With DFT (r2SCAN), we obtain for O at the asymmetric 52.2° grain boundary (3 -4 0)/(2 -11 10) (Σ75) in fcc Cu (lowest arrangement found, 4.17 solute atoms per nm²) (remark: the solute changed the boundary's structure) a shortest O-Cu distance of 1.90 Å, a mean Bader charge of the O solute atoms of -1.11 e and a mean Voronoi volume of the O solute atoms of 10.1 Å³.